Calculated properties

Q: What does r2SCAN give for orthorhombic Mg2Pd5Al (space group Pbam)?
A: The mass density is 8.48 g/cc, the formation energy ΔEcp relative to the most competing phases is -45 meV/atom, the E_coh is 4.20 eV atom⁻¹ and the D(EF) is 0.20 per eV per atom.

Q: What does r2SCAN give for Ti3Ni2In (space group P4/mmm)?
A: The mass density is 6.75 g/cc, the formation energy ΔEcp relative to the most competing phases is 52 meV/atom, the E_coh is 4.62 eV atom⁻¹ and the D(EF) is 0.94 per eV per atom.

Task: estimate the r2SCAN+rVV10 result for calcium-ferrite-type CaGa2O4 (space group Pnma).
Answer: mass density 5.66 g/cc, formation energy ΔEcp relative to the most competing phases -27 meV/atom and E_coh 5.31 eV atom⁻¹

Task: estimate the r2SCAN result for Rb4CdCl6 (space group R-3c).
Answer: mass density 3.15 g/cc, formation energy ΔEcp relative to the most competing phases -17 meV/atom and E_coh 3.10 eV atom⁻¹

Task: estimate the r2SCANh result for tetragonal MgFe3Cr8O16 (space group P-4m2).
Answer: mass density 4.94 g/cc and formation energy ΔEcp relative to the most competing phases 1 meV/atom

Q: What does r2SCAN+U give for orthorhombic CaCo2Tc2O8 (space group Imm2)?
A: The mass density is 4.91 g/cc and the formation energy ΔEcp relative to the most competing phases is 161 meV/atom.

Task: estimate the r2SCAN result for orthorhombic YRhO3 (space group Pnma).
Answer: mass density 6.99 g/cc, formation energy ΔEcp relative to the most competing phases -45 meV/atom and E_coh 6.06 eV atom⁻¹

Task: estimate the vdW-DF-cx result for orthorhombic Ca7Tl2AlO2 (space group Cmmm).
Answer: mass density 4.54 g/cc, formation energy ΔEcp relative to the most competing phases 25 meV/atom and D(EF) 0.37 per eV per atom

Q: What does r2SCAN+rVV10 give for monoclinic InGa2Te3 (space group C2/m)?
A: The mass density is 5.48 g/cc, the formation energy ΔEcp relative to the most competing phases is 18 meV/atom and the E_coh is 3.11 eV atom⁻¹.

Q: What does r2SCAN give for tetragonal ZnAl2GeN4 (space group I-42m)?
A: The mass density is 4.73 g/cc, the formation energy ΔEcp relative to the most competing phases is 9 meV/atom and the E_coh is 4.93 eV atom⁻¹.

Task: estimate the r2SCAN result for post-perovskite CaPtO3.
Answer: mass density 8.24 g/cc, formation energy ΔEcp relative to the most competing phases -15 meV/atom and E_coh 5.03 eV atom⁻¹

Q: What does r2SCAN+rVV10 give for fcc Sn?
A: The mass density is 7.35 g/cc, the formation energy ΔEcp relative to the most competing phases is 188 meV/atom, the E_coh is 3.28 eV atom⁻¹ and the D(EF) is 0.50 per eV per atom.
Experimentally, Sn (phase not stated) has a cohesive energy of 301 kJ/mol (atomization enthalpy at 0 K). Experimentally, Sn (β, white, I41/amd) has a density of 7298 kg/m³, or 7.298 g/cm³ (298 K).